| Formula | Space group | Case | Functional | d_min(Zr–Zr) [angstrom] | Closest Zr···Ru contact [angstrom] | d_min(Ru–Ru) [angstrom] |
|---|---|---|---|---|---|---|
| ruthenium | P63/mmc, no. 194 | random distribution of Zr on the Ru sublattice, 12.0 defects per 100 lattice sites | DFT-PBEsol | 2.77 | 2.56 | 2.53 |